DFT results

DFT-PBEsol gives Ni_Cu (site 3 of 4) in AlCu4Ag2 (R3m, #160) (25% Ni) a density of states within about 0.4 eV of the Fermi energy of 0.529 states/eV per atom and a spin polarization P close to the Fermi level of -11.07 %.